Computed values

[GGA-PBEsol] A15 Mo3Ge, Ge-site Mg, 1 of 8 replaced: near-Fermi-level density of states (DOS, window half-width ≈ 0.4 eV) = 0.499 states/eV per atom
[TASK] Ba5Al6 (P-6m2), Sr substituting for Ba (16-fold site), 1 in 15: near-Fermi-level density of states (DOS, window half-width ≈ 0.4 eV) = 0.587 states/eV per atom
[HSE06 hybrid DFT] UWC2 (Pnma): near-Fermi-level density of states (DOS, window half-width ≈ 0.4 eV) = 0.506 states/eV per atom
[GGA-PBEsol] rock-salt ScSe (No. 225): near-Fermi-level density of states (DOS, window half-width ≈ 0.4 eV) = 0.617 states/eV per atom
[r2SCAN meta-GGA] TiNbGaC (P-3m1), neutral Nb-on-Ga antisite, 32-atom cell: near-Fermi-level density of states (DOS, window half-width ≈ 0.4 eV) = 0.427 states/eV per atom
[r2SCAN+rVV10] PbGe5Se6 (No. 189): near-Fermi-level density of states (DOS, window half-width ≈ 0.4 eV) = 0.157 states/eV per atom
[HSE06 hybrid DFT] MgLa3In12 (P4/mmm), neutral Mg-on-In antisite (site 2 of 5), 32-atom cell: near-Fermi-level density of states (DOS, window half-width ≈ 0.4 eV) = 0.366 states/eV per atom
[MS0] Ta5Pd intermetallic (No. 2): near-Fermi-level density of states (DOS, window half-width ≈ 0.4 eV) = 0.738 states/eV per atom